At the scalar-relativistic MP2 level, a two-atom system of uncharged In and I in free space (lowest electronic state found, classical scattering, repulsive part of the potential, vs. center-of-mass energy) (remark: not checked against measurements) shows an elastic momentum-transfer cross section Qm at 100 eV of 5.64 Å² and an elastic momentum-transfer cross section Qm at 300 eV of 3.67 Å². According to r2SCAN+rVV10, substitutional Ti on the Mo site with an adjacent H adatom in freestanding single-layer 2H-MoSe2 (remark: the same atoms are lower as another defect; a lower bound, as the guest's own compounds aren't counted; not checked against measurements) has an energy of formation of the charge-neutral defect in molybdenum-rich conditions, using hcp Ti as the Ti source and H2 gas as the H source of 0.04 eV and an energy of formation of the charge-neutral defect in selenium-rich conditions, using hcp Ti as the Ti source and H2 gas as the H source of -2.01 eV.